Simulation summary

optB88-vdW//r2SCAN+rVV10 run on Ru(0001), with a quarter layer of O in hcp hollows (2×2), reaction Ru(EtCp)2 → C14H17Ru* + H* (by C-H scission, on the surface's metal atoms; Ru(EtCp)2 = bis(ethylcyclopentadienyl)ruthenium) at a full inhibitor layer of butanethiol (bound by BuSH → C4H9S* + ½ H2; 5.7 per nm²), 1.76 nm² cell (remark: not checked against measurements; from a constrained structure, not a true saddle) finished: transition-state energy relative to the separated reactants = 5.44 eV, activation barrier relative to the adsorbed state = 6.10 eV, change in transition-state energy on inhibition, inhibited minus uninhibited, most favourable site on each surface = 6.38 eV
rev-vdW-DF2//r2SCAN+rVV10 run on SiOCH model surface of methylated a-SiO2 (2.8 Si-CH3/nm², 1.4 OH/nm²), reaction O-[C3H9Si]* + Ir(MeCp)(chd) → O-Ir(chd)* + [C3H9Si]MeCp (Ir(MeCp)(chd) = (1,3-cyclohexadiene)(methylcyclopentadienyl)iridium) at a full inhibitor layer of (dimethylamino)trimethylsilane (bound by SiMe3(NMe2) + H* → SiC3H9* + C2H7N; 0.7 per nm²), 1.45 nm² supercell (remark: not checked against measurements; a higher saddle may lie on the way; one patch of a glass that a learned potential made; the slab may have a lower form) finished: transition-state energy relative to the separated reactants = 2.72 eV, activation barrier relative to the adsorbed state = 3.34 eV
optB88-vdW//r2SCAN+rVV10 run on clean tungsten (110) surface, reaction SiH3(NSi2H6) → SiH3(NSi2H6)* (between the inhibitors) at a full inhibitor layer of aniline (bound by aniline → C6H6N* + ½ H2; 2.7 per nm²), 1.48 nm² supercell (remark: not checked against measurements; the inhibitors move aside, over an unknown barrier; the top may be a constrained point on the way into the layer) finished: transition-state energy relative to the separated reactants = -0.47 eV, activation barrier relative to the adsorbed state = 0.32 eV
ωB97M-V//r2SCAN+rVV10 run on amorphous HfO2 with 6.7 OH per nm², reaction [C4H9S]* + HfCp(OMe)3 → OMe* + [C4H9S]Hf(C5H5)(OMe)2 (HfCp(OMe)3 = (cyclopentadienyl)trimethoxohafnium) at a full inhibitor layer of butanethiol (bound by BuSH + OH* → C4H9S* + H2O; 3.3 per nm²), 1.19 nm² cell (remark: not checked against measurements; from a constrained structure, not a true saddle; one patch of a glass that a learned potential made) finished: transition-state energy relative to the separated reactants = -0.82 eV, activation barrier relative to the adsorbed state = 0.02 eV
optB88-vdW//r2SCAN+rVV10 run on bare Cu(111), reaction AlCl3 → AlCl2* + Cl* at a full inhibitor layer of aniline (bound by aniline → C6H6N* + ½ H2; 5.4 per nm²), less one molecule per cell,, 1.48 nm² cell (remark: not checked against measurements; from a constrained structure, not a true saddle; the top may be a constrained point on the way into the layer) finished: transition-state energy relative to the separated reactants = -0.20 eV, change in transition-state energy on inhibition, inhibited minus uninhibited, most favourable site on each surface = 0.83 eV
optB88-vdW//r2SCAN+rVV10 run on bare Mo(110), reaction [C12H28NSi]* + MoCl5 → Cl* + [C12H28NSi]MoCl4* at a full inhibitor layer of (dimethylamino)dimethyl(octyl)silane (bound by SiMe2(nOct)(NMe2) → SiC12H28N* + ½ H2; 2.6 per nm²), 1.54 nm² cell (remark: not checked against measurements; from a constrained structure, not a true saddle; the top may be a constrained point on the way into the layer) finished: transition-state energy relative to the separated reactants = -0.45 eV
rev-vdW-DF2//r2SCAN+rVV10 run on bare c-TaN(100) (distorted), reaction [C2H5O]* + HfCl4 → Cl* + [C2H5O]HfCl3 at a full inhibitor layer of ethanol (bound by EtOH → C2H5O* + ½ H2; 7.8 per nm²), less one molecule per cell,, 1.54 nm² supercell (remark: not checked against measurements; a higher saddle may lie on the way; an unconfirmed saddle; its electronic state is in doubt; the ideal slab's distortion is peculiar to this cell) finished: transition-state energy relative to the separated reactants = 2.24 eV, activation barrier relative to the adsorbed state = 2.57 eV
ωB97M-V//r2SCAN+rVV10 run on adsorbate-free amorphous Al2O3, reaction [C6H5N]H* + Ru(EtCp)2 → [C6H5N]Ru(EtCp)* + EtCpH (Ru(EtCp)2 = bis(ethylcyclopentadienyl)ruthenium) at a full inhibitor layer of aniline (bound by aniline → C6H6N* + H*; 2.7 per nm²), 1.11 nm² supercell (remark: not checked against measurements; an unconfirmed saddle; one patch of a glass that a learned potential made) finished: transition-state energy relative to the separated reactants = 2.73 eV, activation barrier relative to the adsorbed state = 4.29 eV
HSE06-D3(BJ)//r2SCAN+rVV10 run on Cu2O(100) with 5.6 bridging OH per nm² (a model of copper's native oxide), carrying the product of O-H* + Ru(dmpd)2 → O-Ru(dmpd)* + Hdmpd, reaction Ru(dmpd)* + H2 → RuH(dmpd)* + H* (with that H on an atom that held the fragment), 1.43 nm² cell (remark: not checked against measurements; a higher saddle may lie on the way; an unconfirmed saddle; the precursor's own reaction is doubtful; the reference surface relaxed to a lower form) finished: transition-state energy relative to the separated reactants = 0.70 eV
r2SCAN+rVV10 run on bare (100) face of TiN, reaction Ru(tmm)(CO)3 → Ru(tmm)(CO)2* + CO* (Ru(tmm)(CO)3 = tricarbonyl(trimethylenemethane)ruthenium) at a full inhibitor layer of butylsilane (bound by SiH3(nBu) → SiC4H11* + ½ H2; 5.6 per nm²), less one molecule per cell,, 1.78 nm² supercell (remark: not checked against measurements; an unconfirmed saddle) finished: transition-state energy relative to the separated reactants = 1.43 eV, activation barrier relative to the adsorbed state = 1.95 eV, change in transition-state energy on inhibition, inhibited minus uninhibited, most favourable site on each surface = 2.20 eV
rev-vdW-DF2//r2SCAN+rVV10 run on model Ru native oxide: disordered RuO2 overlayer on Ru(0001), 3.8 OH per nm², reaction O-H* + Ru(EtCp)2 → O-Ru(EtCp)* + EtCpH (Ru(EtCp)2 = bis(ethylcyclopentadienyl)ruthenium) at a full inhibitor layer of butanethiol (bound by BuSH + OH* → C4H9S* + H2O; 3.8 per nm²), less one molecule per cell,, 1.57 nm² supercell (remark: not checked against measurements; a spectator ligand has slipped on or left its metal; an unconfirmed saddle; its electronic state is in doubt; one patch of a glass that a learned potential made; the reference layer relaxed to a lower form) finished: transition-state energy relative to the separated reactants = 2.86 eV, activation barrier relative to the adsorbed state = 3.68 eV, change in transition-state energy on inhibition, inhibited minus uninhibited, most favourable site on each surface = 2.40 eV
rev-vdW-DF2//r2SCAN+rVV10 run on amorphous Si2N2O with 1.7 NH2, 3.4 OH and 3.4 NH per nm², reaction O-H* + Ru(EtCp)2 → O-Ru(EtCp)* + EtCpH (Ru(EtCp)2 = bis(ethylcyclopentadienyl)ruthenium) at a full inhibitor layer of (dimethylamino)trimethylsilane (bound by SiMe3(NMe2) + H* → SiC3H9* + C2H7N; 2.5 per nm²), less one molecule per cell,, 1.18 nm² cell (remark: not checked against measurements; its edge-sharing tetrahedra may be unusually reactive; one patch of a glass that a learned potential made; the slab has a lower form) finished: transition-state energy relative to the separated reactants = 2.04 eV, activation barrier relative to the adsorbed state = 2.68 eV, change in transition-state energy on inhibition, inhibited minus uninhibited, most favourable site on each surface = 0.86 eV, ΔE_rxn (separated reactants → adsorbed products) = 1.56 eV, ΔE_rxn (separated reactants → separated products) = 2.11 eV
HSE06-D3(BJ)//r2SCAN+rVV10 run on amorphous MoO3 with 4.1 OH per nm² (a model of molybdenum's native oxide), reaction Ru(tmm)(CO)3 → Ru(tmm)(CO)2* + CO (Ru(tmm)(CO)3 = tricarbonyl(trimethylenemethane)ruthenium) at a full inhibitor layer of bis(dimethylamino)dimethylsilane (bound by SiMe2(NMe2)2 + H* → SiC4H12N* + C2H7N; 2.0 per nm²), 1.46 nm² cell (remark: not checked against measurements; a structure isn't fully relaxed; from a constrained structure, not a true saddle; one patch of a glass that a learned potential made) finished: transition-state energy relative to the separated reactants = 1.62 eV, activation barrier relative to the adsorbed state = 2.17 eV, change in transition-state energy on inhibition, inhibited minus uninhibited, most favourable site on each surface = 0.59 eV
HSE06-D3(BJ)//r2SCAN+rVV10 run on (0001) facet of wurtzite-type ZnO bearing 5.6 bridging hydroxyl (OH) groups per square nanometer, reaction [C4H9S]* + Hf(NMe2)4 → NMe2* + [C4H9S]Hf(NMe2)3 (Hf(NMe2)4 = tetrakis(dimethylamido)hafnium) at a full inhibitor layer of butanethiol (bound by BuSH + OH* → C4H9S* + H2O; 5.5 per nm²), 1.44 nm² supercell (remark: not checked against measurements; from a constrained structure, not a true saddle; the polar slab has an unscreened field) finished: transition-state energy relative to the separated reactants = 6.30 eV, activation barrier relative to the adsorbed state = 6.86 eV